Task: estimate the RPBE//r2SCAN+rVV10 result for the etch step (*O)3Si(OH) + HF(g) + NH3(g) → (*O)2SiF(OH) + *OH + NH3(g) (HF breaking the Si-O back bond, with NH3 as the proton's relay) on hydroxylated α-cristobalite SiO$_{2}$(101) with 4.9 single silanols per nm² (1.63 nm² surface cell) (remark: not checked against measurements).
Answer: reaction energy (from the separated reactants to the separated products) 0.65 eV and reaction energy (from the separated reactants to the separated products, at the best site found) -0.14 eV

Q: What does RPBE//r2SCAN+rVV10 give for the etch step (*Ge)2GeBr2 + F(g) → (*Ge)GeBr2F + *Ge• (F• breaking the Ge-Ge back bond; once the site has reacted with 1 Br2) on germanium (100)-(2×1) with a single bromine on each dimer atom (1.28 nm² surface cell) (remark: not checked against measurements; includes the strain of a crowded layer; its electronic state is in doubt; one ligand starts as a bridge to another atom; other bonds change too)?
A: The reaction energy (from the separated reactants to the product) is -4.03 eV.

Q: What does optB88-vdW//rev-vdW-DF2 give for the reaction Ir(cyclo[CCHCHCHCH])(C2H4)2* → Ir(C2H4)2* + cyclo[CCHCHCHCH]* on Ir(100) (remark: this method puts whole depositions too far uphill; an adsorbate's ring lies on the surface, and has nearly left its metal; a bond is so stretched that an adsorbate may be little more than its pieces)?
A: The reaction energy (each species adsorbed separately) is -0.12 eV.

Task: estimate the RPBE//rev-vdW-DF2 result for CH$_{3}$CCHCCH$_{3}$* → CH$_{3}$CCHCCH$_{2}$* + H* on the Al-terminated Ni$_{2}$Al$_{3}$(10$\bar{1}$1) surface (remark: not checked against measurements).
Answer: reaction energy (each species adsorbed separately) 0.03 eV

Task: estimate the RPBE//rev-vdW-DF2 result for the reaction Rh(C2H4)2(Cp)* + O* → Rh(C2H4)2* + cyclo[CH(O)CHCHCHCH]* on Rh(100) (remark: this method puts whole depositions too far uphill; an adsorbate's ring lies on the surface, and has nearly left its metal).
Answer: reaction energy (each species adsorbed separately) -0.73 eV

Q: What does rev-vdW-DF2 give for HCOOH* → HCOO* + H* on Ru(10$\bar{1}$5) with 1.2 2,3-dimethylbutadiene molecules per nm² preadsorbed (1.69 nm² cell, dmbd: 2,3-dimethylbutadiene) (remark: not checked against measurements; an adsorbed state may be short-lived)?
A: The reaction energy (each species adsorbed separately) is -1.29 eV.

Q: What does rev-vdW-DF2 give for the dissociation of Ni(CH$_{3}$N(CH$_{3}$)CH$_{2}$CHN(CH$_{3}$)CH$_{3}$)* into Ni* and CH$_{3}$N(CH$_{3}$)CH$_{2}$CHN(CH$_{3}$)CH$_{3}$* on Al-terminated NiAl(100) (remark: this method puts whole depositions too far uphill)?
A: The reaction energy (each species adsorbed separately) is 0.00 eV.

Q: What does rev-vdW-DF2 give for the reaction Hf(CH3)2Cp2* → Hf(cyclo[CCHCHCHCH])(CH3)2(Cp)* + H* on Hf/N-terminated HfN(100) (remark: this method puts whole depositions too far uphill; an adsorbed state has a lower form, perhaps behind a barrier)?
A: The reaction energy (each species adsorbed separately) is -1.73 eV.

Task: estimate the rev-vdW-DF2 result for the reaction AlH(CH3)2* + CuI* → AlH(CH3)2I* + Cu* on Al/Cu-terminated θ-CuAl2(101) (remark: this method puts whole depositions too far uphill; a bond is so stretched that an adsorbate may be little more than its pieces).
Answer: reaction energy (each species adsorbed separately) -0.08 eV

Q: What does rev-vdW-DF2 give for the dissociation of adsorbed HCOOH into adsorbed HCO and adsorbed OH on Mo(110) bearing 2.3 acetylacetonate ligands per nm² (1.75 nm² cell, acac: acetylacetonate) (remark: not checked against measurements; the layer rearranges into a higher form than its reference, and a lower one may exist; the layer rearranges into a lower form than its reference; the layer has a lower arrangement that the search missed)?
A: The reaction energy (each species adsorbed separately) is -1.45 eV.

Task: estimate the RPBE//rev-vdW-DF2 result for the bond-breaking step that turns adsorbed CH$_{3}$C(CH$_{2}$)CH$_{3}$ into adsorbed CH$_{3}$C(CH)CH$_{3}$ plus hydrogen adatom on Al/Ru-terminated RuAl(110) (remark: not checked against measurements).
Answer: reaction energy (each species adsorbed separately) -0.09 eV

Task: estimate the r2SCAN on r2SCAN+rVV10 geometries result for the reaction Si-H + H2S → Si-SH + H2 of one molecule with one Si-H bond in a-SiC:H with 42 at.% H (modeled as Si$_{40}$C$_{44}$H$_{60}$) (a single 1.51 Å bond taken as typical, Si under attack has 1 Si–H and 3 Si–C bonds, leaving H is bonded to 1 Si) (remark: the same calculation in r2SCAN+rVV10 missed its lab check on reaction energies; the glass is a bond-switching model).
Answer: reaction energy (from the free gas and the empty glass, with the by-product removed to the gas, negative if favourable) 0.81 eV

Task: estimate the optB88-vdW//rev-vdW-DF2 result for the reaction AlCl3* → AlCl2* + Cl* on Al/Cu-terminated η2-CuAl(001) (axes b < c < a) (remark: this method puts whole depositions too far uphill).
Answer: reaction energy (each species adsorbed separately) 0.13 eV

Q: What does rev-vdW-DF2 give for the step NH* + O* → OH* + N* on the (111) facet of Pt (remark: not checked against measurements)?
A: The reaction energy (each species adsorbed separately) is 0.38 eV.

Q: What does r2SCAN on r2SCAN+rVV10 geometries give for the reaction Si-O + H2 → Si-H + H-O of one molecule with one Si-O bond in amorphous ZrSiO4 (at one 1.67 Å bond picked for a low product, with the attacked Si bonded to 4 O, and the leaving O to 1 Si and 2 Zr at angles of 98° and 105° to the bond) (remark: the same calculation in r2SCAN+rVV10 missed its lab check on reaction energies; a learned potential made the glass; the search is unsure in glasses with a metal)?
A: The reaction energy (from the free gas and the empty glass, negative if favourable) is 0.60 eV.

Q: What does r2SCAN+rVV10//rev-vdW-DF2 give for the elementary step cyclo[C(CH$_{3}$)CH$_{2}$CH$_{2}$CH$_{2}$CH]* → cyclo[C(CH$_{3}$)CH$_{2}$CH$_{2}$CHCH]* + H* on Si-terminated HfSi (210), axes b < c < a (remark: not checked against measurements)?
A: The reaction energy (each species adsorbed separately) is 0.48 eV.